Computed values

Calculations on Zr-site Rh in monoclinic zirconium(IV) oxide (lowest-energy configuration for each charge state) with HSE06 (remark: not checked against measurements) yield an acceptor level (-/0) above E_v of 1.81 eV, a linear pressure coefficient of ε(0/-1) − E_VBM of 7 meV/GPa and a ∂(E_CBM − ε(0/-1))/∂P of -10 meV/GPa.
Calculations on an O atom (bonded to 2 Si at 1.63 to 1.64 Å with an angle of 155°; 2.6 Å from the defect's centre; 5.4 Å into the amorphous SiO2 from the interface at the Si face (0001) of 4H-SiC) at an O vacancy (charge 0; 4.6 Å into the amorphous SiO2 from the interface at the Si face (0001) of 4H-SiC) in a stack of nitrided SiO2 on the (0001) and (000-1) faces of 4H-SiC with HSE06 ΔSCF (remark: atoms' shifts narrowly missed their lab check; one small model of the interface) yield a ΔBE(O 1s) vs. the interior mean of defect-free amorphous SiO2 of -0.29 eV.
With DD-PBE0 + transition-state theory with r2SCAN prefactors, we obtain for an O vacancy in amorphous InGaZnO4 of low density (4.75 g/cm³) (168-atom sample no. 1) (remark: a learned potential made the glass; not checked against measurements) a log10 of the defect diffusion coefficient in cm²/s for charge state +2 at 100 °C of -23.1, a log10 of the defect diffusion coefficient in cm²/s for charge state +2 at 200 °C of -18.5, a log10 of the defect diffusion coefficient in cm²/s for charge state +2 at 300 °C of -15.6 and a log10 of the defect diffusion coefficient in cm²/s for charge state +2 at 400 °C of -13.5.
Calculations on the gas-phase ligand exchange RhCl(PF3)2 + BH3 → RhH(PF3)2 + BH2Cl with collision-limit rate theory on CCSD(T)//ωB97X-D3(BJ) (remark: not checked against measurements; no saddle was found, and the real rate may be far lower; the pair may be trapped as a complex) yield a log10 of the upper-bound bimolecular rate constant in cm³/(molecule·s) at 100 °C (high-pressure limit) of -9.4, a log10 of the upper-bound bimolecular rate constant in cm³/(molecule·s) at 200 °C (high-pressure limit) of -9.3, a log10 of the upper-bound bimolecular rate constant in cm³/(molecule·s) at 300 °C (high-pressure limit) of -9.2 and a log10 of the upper-bound bimolecular rate constant in cm³/(molecule·s) at 400 °C (high-pressure limit) of -9.2.
With r2SCAN-D4//rev-vdW-DF2, we obtain for the sublimation In2(C6H12NO)2(Me)4(s) → In2(C6H12NO)2(Me)4(g) (C6H12NO has SMILES CC([O-])=NC(C)(C)C) (molecular crystal, space group P-1, hypothetical packing copied from the Al analogue) (remark: the same calculation in rev-vdW-DF2 missed its lab check on differences between like compounds) an energy of sublimation in the static-lattice approximation of 111.3 kJ/mol, a heat of sublimation at 298 K of 104.3 kJ/mol and a static sublimation energy (D4 dispersion term only) of 79.2 kJ/mol.
With PBEsol ΔSCF on r2SCAN+rVV10 geometries, we obtain for a C atom (bonded to H, 2 C and Pt) of intact adsorbed Pt(MeCp)Me3 on bare Ir(111) (coverage 0.98 per nm²) (remark: not checked against measurements) a core-level C 1s binding-energy shift (relative to C bonded to H, 2 C and Pt in gaseous Pt(MeCp)Me3, 1.43, 1.43 and 2.33 Å from its heavy neighbours, after adding the adsorbate-free surface's work function) of -0.36 eV.
With PBEsol ΔSCF on r2SCAN+rVV10 geometries, we obtain for a C atom (in C2H5O; bonded to 2 H, O and C) of reacted EtOH (split into C2H5O (on Si) and H (on N)) on bare (0001) face of beta-Si3N4 (coverage = 0.67/nm2) (remark: its lab check passed, but had no case like this; the surface is metastable, as it has a lower form; other products may be lower) a C 1s core-electron binding energy (CEBE) from the adsorbate-free substrate's vacuum level on a scale anchored to one measured line of 291.32 eV.
With PBEsol on r2SCAN+rVV10 geometries, we obtain for an unsupported (001) nanosheet comprising 8 cationic layers of orthorhombic Pca21-HfO2 (P ∥ c, OH⁻(ads) on the P+ face and H⁺(ads) on the P− face, 1 of each per 26 Å² cell) (remark: not checked against measurements; rough, as the bare film leaves this phase) a H2O adsorption energy per pair of charges placed on the faces, relative to the clean slab (negative if exothermic) of -0.545 eV.